Computed values

| formula | space group | case | theory | remark | average nearest-neighbor distance [angstrom] | slab thickness between the outermost nuclei [angstrom] | min. internuclear distance [angstrom] |
|---|---|---|---|---|---|---|---|
| Ca₂CrNbO₆(0 1 0) | P2₁/c | 8.2 Å thick | HSE06 hybrid DFT | not the ground state | 1.980 | 7.406 | 1.795 |
| Ta8Co | I4/mmm | (110) surface, 20.3 Å film | r2SCAN meta-GGA | - | 2.743 | 18.05 | 2.566 |
| Hf6ZrTi2 | P6/mmm | (10-10) surface, 8.4 Å film | r2SCAN meta-GGA | - | 2.802 | 7.338 | 2.452 |
| WCo₂Ni(1 0 0) | I4̄m2 | 5.3 Å thick | r2SCAN meta-GGA | doubtful | 2.457 | 3.730 | 2.412 |